{"formula": "CrFe4", "sg": "I4/mmm", "xc": "DFT (PBEsol)", "elastic stiffness c13 [GPa]": 180.2, "elastic stiffness c33 [GPa]": 311.0, "elastic stiffness c44 [GPa]": 138.9, "maximum spin magnetic moment on a single atom [μ_B]": 2.379, "Poisson's ratio ν_H in the Hill approximation": 0.300, "aggregate compressional wave velocity V_P [km/s]": 6.569}
{"formula": "orthorhombic Ta3NbMo3Pt", "sg": "Pmmm, no. 47", "xc": "r²SCAN+D3(BJ)-ATM", "E_f [eV per atom]": -0.30}